Calculated properties

Within HSE, Zn11NiMg [P-1, triclinic] is found to have a density of states within about 0.4 eV of the Fermi level of 0.266 states/eV per atom. Within HSE, Pd substituting for Ag in Au5Ag [Cmmm] (1 in 6) is found to have a density of states within about 0.4 eV of the Fermi level of 0.236 states/eV per atom. A (10-10)-oriented film of AlPd6La2 (thickness: approx. 10 Å, indexing: ordered cell) was studied in GGA-PBEsol, where its work function equals 3.37 eV. Within HSE, HfZrGe2 [Pmc21] is found to have a calculated band gap of 0.00 eV.